Calculated properties

LaSc2NO2 (P-3m1), (11-20) surface, 6.4 Å film by PBEsol → calculated band gap 0.00 eV
SrCaSn intermetallic (F-43m, No. 216), (110) slab, 8.2 Å slab by HSEsol → electron affinity 3.11 eV
TaNb2W3 intermetallic (P4/mmm, No. 123) by optPBE-vdW (remark: doubtful: it includes the strain energy of another functional's geometry) → formation energy -0.07 eV/atom
CaMg4Pd2 intermetallic (P4_2/mnm, No. 136), (001) slab, 11.0 Å slab by r2SCAN+rVV10 → surface energy 1.08 J/m2
Ta5As2P3 (P-6m2), Si substituting for As, 1 in 6 by r2SCAN+SOC (remark: doubtful) → density of states within about 0.4 eV of the Fermi level 0.265 states/eV per atom
SrMgNiGa intermetallic (R3m, No. 160), barium substituting for strontium, 1 out of 8 by r²SCAN → substitution energy 0.19 eV
Ta2Mo2S7Te (P3m1, No. 156), neutral tantalum-on-molybdenum antisite (site 2 of 2), supercell of 36 atoms by rev-vdW-DF2 → density of states within about 0.4 eV of the Fermi level 0.486 states/eV per atom
niobium molybdenum selenide (NbMo2Se6), neutral selenium vacancy (next to 1 Mo and 2 Nb) in a sheet, 27 atoms per supercell, pure elements as reference by PBEsol → formation energy 2.62 eV
MgZrZn2 intermetallic (Fm-3m, No. 225), (110) slab, 20.7 Å slab by PBEsol → surface energy 1.34 J/m2
SrSn2Se3, (010) film, about 11 Å thick (on the ordered crystal's own axes) by HSE12 → calculated smallest direct gap 1.547 eV
BaNiGa2 intermetallic (Cmcm, No. 63), iron substituting for nickel, 1 out of 8 by r²SCAN (remark: doubtful) → net spin moment of the cell 2.358 μB
In4Ga4Se7Te (Pm, No. 6), neutral gallium-on-indium antisite (site 1 of 4), supercell of 32 atoms by HSE06+D3(BJ) → calculated widest gap near the Fermi level 1.261 eV, calculated gap between filled and empty levels 1.261 eV
thallium indium selenide (TlInSe), (100) surface slab, thickness ≈ 11 Å, indices referred to the ordered cell, K substituted for the outermost Tl by r²SCAN → ionization energy 2.28 eV
Cd2HgS2Te (Imm2, No. 44), neutral cadmium vacancy, 30 atoms per supercell, pure elements as reference by BLYP (remark: doubtful: it includes the strain energy of another functional's geometry) → formation energy 2.25 eV
VW intermetallic (Pm-3m, No. 221) by AM05 → density of states within about 0.4 eV of the Fermi level 0.906 states/eV per atom
barium silver oxide (Ba4Ag2O) (P2_1/m, No. 11) by PBEsol → calculated band gap 0.00 eV